First-principles data

| Compound | System | Method | Remark | Result |
|---|---|---|---|---|
| GaAs(110) clean surface | reaction N2H4 → NHNH2* + H* (dissociative adsorption), 1.35 nm² cell | r2SCAN+rVV10 | - | Bader charge of the reacting Ga atom at the transition state 0.92 e; Bader charge of the reacting As atom at the transition state -0.62 e; Bader charge of the reacting N atom at the transition state -0.80 e; Bader charge of the reacting H atom at the transition state 0.10 e |
| GaSb (F-43m) with Sn on 3.12% of the Sb sites (5.5×10²⁰ cm⁻³) | periodic array of neutral dopants, at the undoped r2SCAN+rVV10 lattice, no spin-orbit coupling | LAK on r2SCAN geometries | not checked against measurements | free-hole count per dopant 1 |
| the gas-phase abstraction Nb(CH3)3Cl2 + H → Nb(CH2)(CH3)2Cl2 + H2 | - | ωB97X-D3(BJ) | - | interatomic distance for the second product's new H-H bond 0.76 Å; Mayer bond order of the newly formed hydrogen–hydrogen bond in the second product 1.00 |
| conversion of adsorbed CH3CH2OH to adsorbed CH2CH2OH plus adsorbed hydrogen on Ru(0001) covered beforehand by 1.3 hfac per nm² | 1.59 nm² cell, hfac: hexafluoroacetylacetonate | r2SCAN+rVV10//rev-vdW-DF2 | not checked against measurements | reaction energy relative to isolated adsorbed species, without coadsorbate interactions -0.25 eV |